## TiWCoPtSi4 (No. 8)
PET-OMat-S (machine-learned potential) results
remark: doubtful: the cell and its end members may not have kept one structure
excess enthalpy over a mechanical mixture of P2/m TiWPt2Si4 and P2/m TiWCo2Si4: 8.281 meV per atom